DFT results

GGA-PBEsol predicts that CdTe in R3m (remark: doubtful) has a mean electronic dielectric constant ε∞ of 8.844 and a n_avg (long-wavelength limit, mean over directions) of 2.974. Experimentally, CdTe (F-43m) has a refractive index of 2.67 (at 2000 nm). Experimentally, CdTe (phase not stated) has an electronic permittivity of 7.2 (80 K).